DFT results

With HSE06, we obtain for the (101) surface of La2Zr2O5Te2 (I4/mmm) (8.1 Å film) a calculated lowest direct bandgap of 1.788 eV.